Calculated properties

We ran r2SCAN+rVV10 on monoclinic AlTiSe3 (aluminum titanium selenide) (P2_1/m, #11) and found that its atomic volume is 22.9 Å³ per atom.
We ran r2SCAN+rVV10 on tetragonal TlCu2Se2 (thallium copper selenide) (I4/mmm, #139) and found that its atomic volume is 20.7 Å³ per atom.
We ran r2SCAN+rVV10 on rhombohedral Al2RhSe5 (aluminum rhodium selenide) (R-3m, #166) and found that its atomic volume is 23.0 Å³ per atom.
We ran DFT (r2SCAN) on hexagonal Hf-Mn-Zn compound HfMnZn2 (P-6m2, #187) and found that its atomic volume is 15.9 Å³ per atom.
We ran r2SCAN+U on monoclinic Y3NiO6 (yttrium nickel oxide) (P2/m, #10) and found that its atomic volume is 13.5 Å³ per atom.
We ran DFT (r2SCAN) on CrMoN2 (Pmn21) and found that its atomic volume is 9.5 Å³ per atom.
When Ga2C (P21/m) is calculated with DFT (r2SCAN), the atomic volume is 17.2 Å³ per atom.
We ran DFT (r2SCAN) on tetragonal LaMn2Ge2 (lanthanum manganese germanide) (I4/mmm, #139) and found that its atomic volume is 19.7 Å³ per atom.
We ran r2SCAN+U on Li2RuWO6 (R3) and found that its atomic volume is 10.0 Å³ per atom.
We ran r2SCAN+rVV10 on monoclinic YRhWO6 (yttrium rhodium tungsten oxide) (P2_1/c, #14) and found that its atomic volume is 11.7 Å³ per atom.
We ran r2SCAN+rVV10 on orthorhombic Al(C2N3)(CN2) (Cmcm, #63) and found that its atomic volume is 11.4 Å³ per atom.
When cubic Co-Pd-Be compound CoPd7Be8 (Pm-3m, #221) is calculated with DFT (r2SCAN), the atomic volume is 10.8 Å³ per atom.